Calculated properties

We ran r2SCAN meta-GGA on Y2Ag3 (Fdd2) and found that its mean Bader basin volume (Y) is 17.6 Å³ and its mean Bader basin volume (Ag) is 26.5 Å³.
When KMgVF6 (Imma) is calculated with r²SCAN+U, the energy of formation is -3.40 eV/atom.
We ran r2SCAN meta-GGA on Sc2Rh3Si (P6_3/mmc) and found that its reflectance (450 nm) is 60 %, its reflectance (550 nm) is 59 %, its reflectance (633 nm) is 59 % and its reflectance (650 nm) is 60 %.
We ran r2SCAN meta-GGA on chalcopyrite CuInSe2 (I-42d) and found that its elastic constant (C11) is 79.5 GPa, its elastic constant (C12) is 51.9 GPa, its elastic constant (C13) is 52.2 GPa, its elastic constant (C33) is 80.5 GPa, its elastic constant (C44) is 33.4 GPa and its elastic constant (C66) is 33.0 GPa.
When NaCd2ScCl8 (P2/m) is calculated with r²SCAN+rVV10, the volume is 24.1 Å³/atom.
When LaTaRu2 (P4/mmm) is calculated with r2SCAN meta-GGA, the electrons per atom (filled shells, Ru 4d) is 7.3 and the band centre from the Fermi level (filled shells, Ru 4d) is -2.41 eV.
When CaPdTe (P6_3mc) is calculated with r2SCAN meta-GGA, the permittivity at 633 nm (ε1) is 19 and the permittivity at 633 nm (ε2) is 6.2.
When FePaV2O8 (Cm) is calculated with r²SCAN+U, the effective density of valence states at 300 K is 2.3e+20 per cm³, the distance to the next valence band of its spin is 1.24 eV and the distance to the valence top of the other spin is 1.70 eV.
When LaNCl3 (P-1) is calculated with r²SCAN+rVV10, the mean electron mass is 5.90 m_e.
When Sr3Au2In4 (C2/m) is calculated with r2SCAN meta-GGA, the shear modulus is 24.6 GPa, the Young's modulus is 62.5 GPa, the Poisson ratio is 0.27, the density is 7.35 g/cm³, the hydrostatic bulk modulus is 43.2 GPa and the universal anisotropy index is 0.55.
When Ni5RhZn4 (P4/mmm) is calculated with r2SCAN meta-GGA, the interband ε2 (3 eV) is 8.7 and the interband ε2 (5 eV) is 7.4.
We ran r²SCAN+rVV10 on Ba3AgO (C2/m) and found that its nearest neighbours (Ba–O) is 2.50 Å and its nearest neighbours (Ba–Ag) is 3.36 Å.
When BiCrPaO6 (P-31c) is calculated with r2SCAN meta-GGA, the net moment is 0.00 μB/atom.
We ran r2SCAN meta-GGA on W2CrFe3 (R-3m) and found that its net moment is 0.00 μB/atom.
When CaMnPtGe2 (I-4m2) is calculated with r2SCAN meta-GGA, the theoretical band gap with spin-orbit coupling is 0.00 eV.
We ran r2SCAN meta-GGA on LaAuSi (P-6m2) and found that its colour CIELAB (L*) is 68, its colour CIELAB (a*) is -5, its colour CIELAB (b*) is 1 and its colour CIELAB (C*) is 5.